formula	symmetry	case	method	remark	specific surface energy [J/m^2]
(010) monoclinic CaSc2ZrO6 surface	#14	5.1 Å thick film	DFT-PBE	doubtful: it includes the strain energy of another functional's geometry	0.7
Ag2PdSn	Pmmn	(100) surface, 4.7 Å film	DFT (LDA)	doubtful: it includes the strain energy of another functional's geometry	1.2